Simulation summary

LuMg₃N₃ [R3̄] was studied in DFT (r2SCAN), where its calculated E_g equals 2.33 eV. Within hybrid DFT (HSE06), potassium monosilicide [P4̄3n] is found to have a calculated E_g of 1.82 eV. ScCrO₂(OH)₂ [Fdd2] was studied in hybrid DFT (HSE06), where its calculated E_g equals 4.68 eV. Rb₃NaO [P6₃/mmc] was studied in DFT (r2SCAN), where its calculated E_g equals 0.21 eV.